Simulation summary

Formula, System, Method, Remark, Binding energy (positive if bound) relative to interstitial H 1.8 Å into the amorphous Si3N4 (Fermi level at the VBM of GaN) [eV], Binding energy (positive if bound) relative to interstitial H 1.8 Å into the amorphous Si3N4 (Fermi level at mid-gap of GaN) [eV]
N vacancy with added H near the interface of Si3N4 on the polar faces of GaN, "Si3N4/GaN interface #2 (N-polar, (000-1)), 1.4 Å on the amorphous Si3N4 side", HSE06, one site in one model; the passivant doesn't stay bonded at the defect; its depth differs with its charge; not checked against measurements, -0.06, -0.06